First-principles data

hydroxylated wurtzite ZnO(0001), with 5.6 bridging OH per nm², reaction OH* + NH3 → NH2* + H2O (surface group's replacement), 1.08 nm² cell by transition-state theory on ωB97M-V//r2SCAN+rVV10 (remark: not checked against measurements; the polar slab has an unscreened field; the product isn't quite the equation's; the products lie above the transition state) -> common logarithm of the rate constant in s⁻¹ for the adsorbed reactant to cross the barrier at 100 °C 6.9, common logarithm of the rate constant in s⁻¹ for the adsorbed reactant to cross the barrier at 200 °C 8.0, common logarithm of the rate constant in s⁻¹ for the adsorbed reactant to cross the barrier at 300 °C 8.7, common logarithm of the rate constant in s⁻¹ for the adsorbed reactant to cross the barrier at 400 °C 9.2
gaseous SnMeF2, name: difluoro(methyl)tin by G0W0@ωB97X-D3(BJ)//ωB97X-D3(BJ) (remark: not checked against measurements) -> BE of occupied level 1 (levels counted from the highest, degeneracies grouped) 9.6 eV, BE of occupied level 2 (levels counted from the highest, degeneracies grouped) 12.0 eV, BE of occupied level 3 (levels counted from the highest, degeneracies grouped) 12.8 eV, BE of occupied level 4 (levels counted from the highest, degeneracies grouped) 13.7 eV, BE of occupied level 5 (levels counted from the highest, degeneracies grouped) 14.0 eV, BE of occupied level 6 (levels counted from the highest, degeneracies grouped) 14.4 eV